Computed values

MgCdTe2 (space group P-4m2) was studied in r2SCAN meta-GGA, where its average volume per atom equals 34.5 Å³/atom.
Ho3Pt2 (space group C2/m) was studied in r2SCAN meta-GGA, where its average volume per atom equals 23.9 Å³/atom.
Within r2SCAN meta-GGA, MnAuHg (space group P4/nmm) is found to have an average volume per atom of 18.5 Å³/atom.
Sr2TbMoO6 (space group C2/m) was studied in r²SCAN+U, where its average volume per atom equals 14.1 Å³/atom.